First-principles data

With HSE06, we obtain for a substitutional Pt impurity at the Ni site (site 3 of 3) in MoNi5 (Cmmm) (substituted fraction x = 1/30) an energy of substitution of -0.77 eV. Calculations on Si substituting for P (site 1 of 3) in In2Ga2P3Sb (P3m1) (1 in 12) with r²SCAN (remark: doubtful) yield an energy of substitution of 1.36 eV. Calculations on a substitutional Sn impurity at the Ta site in α-CTa2 (P-3m1) (substituted fraction x = 1/18) with LDA (remark: doubtful: it includes the strain energy of another functional's geometry) yield an energy of substitution of 3.28 eV. Calculations on a substitutional Ba impurity at the Ac site in AcBiNa2Se4 (P2/m) (substituted fraction x = 1/4) with r²SCAN+rVV10 yield an energy of substitution of 2.26 eV. Calculations on C substituting for N (4-fold site) in Ba5NbN4F2 (Amm2) (1 in 16) with HSE06 yield an energy of substitution of 2.36 eV. Calculations on a substitutional Cl impurity at the Se site (site 2 of 4) in S3Se4Zn7 (R3m) (substituted fraction x = 1/12) with r²SCAN+rVV10 yield an energy of substitution of 1.52 eV. With PET-OMAD-S+D3(BJ) (machine-learned potential), we obtain for a substitutional In impurity at the Si site in Ag2SiSrTe4 (I222) (substituted fraction x = 1/4) an energy of substitution of -0.20 eV. With GGA-PBEsol, we obtain for Se substituting for O (site 2 of 2) in 6H-BaRuO3 (P63/mmc) (1 in 18) an energy of substitution of 4.05 eV. With GGA-PBEsol, we obtain for a substitutional Au impurity at the Pt site in CuPdPtSn (I-4m2) (substituted fraction x = 1/8) an energy of substitution of 0.85 eV. With GGA-PBEsol, we obtain for a substitutional P impurity at the Sn site in pyrite-type O2Sn (substituted fraction x = 1/8) an energy of substitution of 1.55 eV. With GGA-PBEsol, we obtain for a substitutional Ga impurity at the B site in AlB2-type B2Mg (substituted fraction x = 1/48) an energy of substitution of 2.03 eV. Calculations on a substitutional Hf impurity at the Nb site (site 1 of 3) in C2N2Nb3Ta5 (P3m1) (substituted fraction x = 1/12) with r²SCAN-L (remark: doubtful: it includes the strain energy of another functional's geometry) yield an energy of substitution of -0.38 eV. With r²SCAN+rVV10, we obtain for a substitutional Br impurity at the O site (site 4 of 5) in AsFeHLiO5 (P-1) (substituted fraction x = 1/20) (remark: not the ground state; doubtful: it includes the strain energy of another functional's geometry) an energy of substitution of 3.01 eV. With HSE06, we obtain for a substitutional Al impurity at the Fe site in AuFe4Zr (F-43m) (substituted fraction x = 1/16) an energy of substitution of -0.73 eV. With r²SCAN, we obtain for Co substituting for Cu (site 2 of 2) in BaCu3O4 (Cmmm) (1 in 12) an energy of substitution of -0.48 eV. Calculations on a substitutional Pb impurity at the In site (site 2 of 3) in Al3AsIn3P5 (P1) (substituted fraction x = 1/6) with LDA (remark: doubtful: it includes the strain energy of another functional's geometry) yield an energy of substitution of 1.41 eV.